We ran GGA-PBEsol on Ni₁₂Co₃Fe (P4/mmm) and found that its E_f is -0.01 eV per atom.